Compound; Method; Remark; Substitutional platinum energy relative to the most stable platinum state there [eV]; Relative energy of the substitutional Pt–vacancy pair on Cu sites, referenced to the most stable Pt state there [eV]
diffusion of Pt through the fcc Cu lattice; r2SCAN; this method missed its lab check; 0.00; 1.12